Calculations on the P hop via Si2+–O–Si4+ (Si(001)/SiO2 interface, model B, crossing 29, θ(Si–O–Si) = 160°, q = +1) with r2SCAN (VASP, relaxed, arrangements: 3) yield a final-state energy relative to the initial state of the hop of 0.190 eV.
With BEEF-vdW (VASP, free layers: 3, k points: 12, layers: 6), we obtain for oxygen on a monolayer of Ni on Co(0001) at +1.5% strain an E_ads(O) at 1/4 ML of -2.06 eV and a Φ(1/4 ML) − Φ(clean) of 0.97 eV.
With r2SCAN (our DFT code, free layers: 2, k points: 12, layers: 4), we obtain for oxygen adsorbed on a Rh bilayer on Ru(0001) an E_ads(O) at 1/4 ML of -2.29 eV and a differential O adsorption energy from 1/4 to 1/2 ML of -1.53 eV.
Calculations on the arsenic dopant replacing germanium at site 1 of atomic plane 3 (coordinated by 4 Ge) at the interface between germanium and amorphous Ti0.50Ge0.50, sample 2 with r2SCAN (VASP, unrelaxed, k points: 4) yield an impurity segregation energy from the bulk of -0.51 eV and a change in n-type Schottky barrier height of -0.424 eV.
With a tunnelling model on HSE06 with spin–orbit coupling, we obtain for B substituting for Si in atomic layer 2 of the interface between amorphous Ti0.50Si0.50 and Si (site 2, coordinated by 1 Ti and 4 Si, sample 26) a log₁₀(ρc in Ω·cm²) of -8.31.
With r²SCAN, we obtain for the antimony dopant replacing silicon at site 1 of atomic plane 2 (coordinated by 4 Si) at the interface between silicon and amorphous Pt0.50Si0.50, sample 4 a volume expansion caused by the dopant of 8.33 Å³, a residual ΔE after dopant removal of 0.012 eV and a residual volume change after dopant removal (absolute value) of 0.47 Å³.
Calculations on the S-doped Cu Σ9(221) grain boundary (S replacing Cu at the open site) with r²SCAN yield a per-defect segregation energy of -0.42 eV and a GB expansion eGB of 1.00 Å.
Calculations on a Σ19(331) grain boundary in Ir with O in hole 1 with r²SCAN yield a per-defect segregation energy of -1.57 eV, a grain-boundary energy γGB of -0.14 J m-2 and a GB expansion eGB of 0.713 Å.
Calculations on silicon moving by the Si(0)-Si(2+)-O route at the boundary of SiO2 with (110)-oriented silicon (entry 25 of model D, Si-Si length 2.35 Å, Si-O-Si angle 134 deg) at a strain of -0.1% with r2SCAN (VASP, relaxed, arrangements: 6, force limit: 0.025) yield a formation energy (reference: atom in c-Si) of 3.71 eV.
Calculations on an O adlayer on a monolayer Pt film atop Ir on Pd(111) under an imposed strain of +3.3% with the mean of r2SCAN and BEEF-vdW yield an E_ads(O) at 1/4 ML of -1.21 eV, a differential O adsorption energy from 1/4 to 1/2 ML of -0.83 eV and an energy change on swapping the surface and subsurface layers under oxygen of -0.21 eV per atom.
With LDA (CP2K, on a learned potential's structure), we obtain for the N-doped Ir Σ19(331) grain boundary (interstitial site 1) an area-specific resistance of 0.755 fΩ m².
With r²SCAN, we obtain for a Σ9(221) grain boundary in Rh with S at interstitial site 1 a per-defect segregation energy of -1.13 eV, a grain-boundary energy γGB of 0.34 J m-2 and a GB expansion eGB of 0.683 Å.
With LDA (CP2K, on a learned potential's structure, grid ry: 600, mesh ang: 28, transmission mesh ang: 130), we obtain for a (10-11) grain boundary in Ru with C in hole 1 an area-specific resistance of 0.637 fΩ m².
Calculations on oxygen on a monolayer of Tc on Pt(111) at +1% strain with the mean of r2SCAN and BEEF-vdW yield an E_ads(O) at 1/4 ML of -3.92 eV and an energy change on swapping the surface and subsurface layers under oxygen of 0.62 eV per atom.
Calculations on O adsorbed on monolayer Ni on Cu(111) under -1% strain with the mean of r2SCAN and BEEF-vdW yield an E_ads(O) at 1/4 ML of -2.58 eV and an energy change on swapping the surface and subsurface layers under oxygen of 0.34 eV per atom.
Calculations on the AlH insertion step at the H3Si–GeH3 bond with CCSD(T) (Psi4, basis: cc-pV(T+d)Z) yield a ΔEr of -118.11 kJ/mol.
With PET-MAD (a learned potential), we obtain for a (10-13) grain boundary in Ru with O in hole 1 a per-defect segregation energy of -0.76 eV, a grain-boundary energy γGB of 0.0700 J m-2 and a GB expansion eGB of 0.285 Å.
With r2SCAN (VASP, on a learned potential's structure, mesh: 2), we obtain for Si diffusion via Si⁰-C-O (C on the Si⁺ site) in SiO2/Si(110) interface model G (entry 55, d(Si-Si) = 2.34 Å, ∠Si-O-Si = 150°) at strain ε = +1.0% a formation energy (reference: atom in c-Si) of 2.72 eV.
Calculations on the Ir Σ5(210) GB with S substituting for Ir at the expanded site with r2SCAN (our DFT code, on a learned potential's structure, mesh ang: 24) yield a per-defect segregation energy of -2.41 eV.
Calculations on P for Si in plane 4 (site 1, with 4 Si as neighbours) at a contact of amorphous Ti0.33Si0.67 on Si, sample 3 with r2SCAN (our DFT code, on VASP's structure, k points: 4) yield an impurity segregation energy from the bulk of -0.47 eV and a change in n-type Schottky barrier height of -0.860 eV.
With HSE06 (VASP, unrelaxed), we obtain for Ga substituting for Si in atomic layer 1 of the interface between amorphous Ti0.50Si0.50 and Si (site 1, coordinated by 1 Ti and 4 Si, sample 23) an impurity segregation energy from the bulk of -1.10 eV and a change in n-type Schottky barrier height of 0.238 eV.
Calculations on C hopping along Si⁰-Si²⁺-O at a Si(001)/SiO2 interface, model A (entry 38: Si-Si 2.34 Å, Si-O-Si 143°) with HSE yield a formation energy (reference: atom in c-Si) of 1.15 eV, a final-state energy relative to the initial state of the hop of 3.55 eV and a migration energy of 3.78 eV.
With BEEF-vdW (VASP), we obtain for O_ads on Pt(111) covered with one monolayer of Pd and then dosed with 10 L of O2 at 450 K a differential O adsorption energy at the final coverage of -1.06 eV and an average adsorption energy E_ads per oxygen adatom of -1.06 eV.
With CCSD(T) at the basis limit, we obtain for the insertion of Al(CH3) into H3Si-SiH3 an E(TS) − E(separated reactants) for insertion of 86.47 kJ/mol, a ΔEr of -110.28 kJ/mol and a singlet–triplet gap of the inserting species of 205.22 kJ/mol.